Calculated properties

r²SCAN+rVV10 predicts that the band of the bend of SiH bonded to three Si (4 modes per cell) beside the reacting site before the step B2H6(g) → BH3* + BH3(g) (at two neighbouring top atoms (bare Si and bare Si)) on Si(111) covered with hydrogen except at the reacting site (1.2 nm² surface cell) (remark: not checked against measurements) has an IR intensity per cell with the field normal to the surface of 0.0 km/mol.

DFT (r2SCAN) gives an O atom (bonded to 2 Ga and 1 Zn; to 2 Ga and 2 Zn without the defect; 2.62 Å from the defect) at an O vacancy (charge +2; the missing O was bonded to 1 In, 1 Ga and 2 Zn; nearest metals Zn at 2.2 Å, Zn at 2.4 Å, Ga at 2.5 Å, In at 2.6 Å and Ga at 3.5 Å) in a-InGaZnO₄ (remark: not checked against measurements; a learned potential made the glass; without the cell's charged background, about 0.2 eV higher per unit of positive charge; with the core hole its sign may differ) an initial-state ΔBE(O 1s) vs. the O mean in the defect-free film of 0.31 eV and an initial-state oxygen 1s core-electron binding energy minus that of the same atom without the defect of 0.30 eV.

r²SCAN+rVV10 predicts that Mg-doped wurtzite ZnS with Mg on 50% of cation sites (σ = 0, Zn₂₄Mg₂₄S₄₈ SQS (one configuration), lowest path found for P reversal of 48 f.u., no constraint on the path) (remark: not checked against measurements) has a ferroelectric switching barrier of 67.9 meV per formula unit.

DFT (r2SCAN) predicts that volume diffusion of carbon in tungsten (remark: this method missed its lab check) has an E_mig (interstitial C) of 1.61 eV.

DFT-PBEsol gives He_i at the 1/2⟨110⟩ 60° dislocation in cubic iridium (Ir) in Fm3̄m, No. 225 (b = 1/2⟨110⟩, line direction ⟨110⟩, slip plane (111), defect spacing of 8.1 Å along the line) a distance of the lowest-energy site from the dislocation core centre of 2.7 Å.

hybrid DFT (HSE06) predicts that a C atom (bonded to 4 Si at 1.84 to 1.93 Å; 2.1 Å from the defect's centre; 2.9 Å into the 4H-SiC from the interface) at interstitial H (charge -1; 1.7 Å into the 4H-SiC from the interface) in a stack of SiO₂/4H-SiC(11̄00) stack (remark: one small model of the interface) has a ground-state intrinsic atomic orbital charge q_IAO of C of -1.06 e.

DFT (r2SCAN) gives Al on Ge's site next to S on Ge's site in diamond-cubic Ge in Fd-3m (at the measured lattice, charge +1, atom: Al with 1 S at 2.44 Å and 3 Ge at 2.45 to 2.46 Å, part of the defect) a QTAIM atomic charge of Al in the ground state of 1.87 e.

PBEsol ΔSCF on r²SCAN+rVV10 geometries gives a C atom (bonded to 3 H and C; one of 3 alike) of intact adsorbed tBuOH on surface-hydroxylated m-HfO₂(1̄11) (2.3 OH_t and 2.3 OH_br per nm²) (surface concentration Γ = 0.76 nm⁻²) (remark: not checked against measurements) a core-level C 1s binding-energy shift (relative to C bonded to 3 H and C in gaseous tBuOH) of -0.58 eV.

RPBE ΔSCF on r²SCAN+rVV10 geometries predicts that a C atom (in C5H7O; bonded to H and 2 C, and to Ti of the surface) of reacted acetylacetone (enol) (split into C5H7O (on Ti), O (on Ti) and H (on Ti)) on bare Ti(0001) (coverage 0.84 per nm²) (remark: its lab check passed, but had no case like this; other products may be lower) has a C 1s core-level binding energy (CLBE, Fermi-level reference, aligned to one measured peak) of 283.94 eV.

rev-vdW-DF2 predicts that the reaction H2* → 2 H* on Mo(321) precovered with 1.8 C6H6 per nm² (1.67 nm² cell) has a length of the breaking H-H bond at the TS of 1.06 Å, a modulus of the imaginary harmonic frequency of the transition structure on a rigid slab of 651 cm-1 and a q_ads(TS), net Bader charge of -0.34 e.

harmonic transition-state theory on rev-vdW-DF2 predicts that the reaction cyclo[C(CH₃)CH₂CH₂CH₂CH₂]* → cyclo[C(CH₃)CH₂CH₂CH₂CH]* + H* on Si-terminated HfSi(210) (axes b < c < a) (remark: this method missed its lab check on barriers) has a base-10 logarithm of the forward reaction rate constant in s⁻¹ at 200 °C of 10.0, a base-10 logarithm of the forward reaction rate constant in s⁻¹ at 300 °C of 10.6, a base-10 logarithm of the forward reaction rate constant in s⁻¹ at 400 °C of 11.1 and a log10 of the reverse rate coefficient in s⁻¹ per surface site at 300 °C, for unit coverages of the reacting species of 8.4.

r²SCAN+rVV10 gives a loss peak (mostly the O-H stretch of weakly hydrogen-bonded OH bonded to Si; the higher in wavenumber of 2 such) in the infrared difference spectrum (after less before, reacting groups only, field normal to the surface, 20 cm-1 line width) of the step O-H* + Mo(NtBu)2(NMe2)2 → O-Mo(NtBu)2(NMe2)* + HNMe2 on hydroxylated α-cristobalite SiO₂(101) (single silanols, 4.9 OH/nm²) (1.6 nm² surface cell) (remark: not checked against measurements; the product may have lower forms) an equivalent single-line IR intensity of the bleach (peak-height basis, per cell) of 2.4 km/mol.

PBEsol on HSE06 geometries gives the point defect Coᵢ in zinc-blende Si₀.₅Ge₀.₅ (an ordered alloy, charge +1, spin 1, about Td symmetry, nucleus: Si with 4 Ge at 2.40 Å, 4.61 Å from the atom with the most spin, mean of 12 alike) (remark: the isotropic part lacks core polarization) a ²⁹Si isotropic hyperfine coupling constant of -3.55 MHz and an anisotropic ²⁹Si hyperfine constant b (A∥ = a + 2b) of -0.98 MHz.

RPBE on r²SCAN geometries gives Ni-site B in amorphous Ni₅₀Zr₅₀ (averaged over sites) (remark: not checked against measurements; a learned potential made the glass; only 2 sites gave a value) a substitutional formation energy referenced to bulk B and bulk Ni of 0.16 eV.

DD-r²SCAN gives Ti on Mg's site in MgO in Fm-3m (net spin 0 μB at charge +2 and 1 μB at charge +1) (remark: the carrier changes its orbital on the way; from an extrapolated curve; such barriers missed their lab check, and real ones can be far lower) a classical barrier for electron capture at charge state +2 (configuration-coordinate diagram) of 2.22 eV.

ωB97M-V//r²SCAN+rVV10 predicts that the ligand transfer F* + GeCl4 → Cl* + GeFCl3, which hands Cl to a top Zn atom (originally bonded to 5 F) on ZnF₂ (110) surface (1.65 nm² supercell) (remark: not checked against measurements) has an adsorption energy of the unreacted molecule (negative = exothermic) of -0.79 eV, a net reaction energy including product desorption, relative to the separated reactants of -0.01 eV, a ΔE_rxn (separated reactants → adsorbed products, before desorption) of -0.56 eV, an E_des of the gaseous product of 0.55 eV and an overall reaction energy for the lowest-energy surface structure found, separated reactants to separated products of -0.19 eV.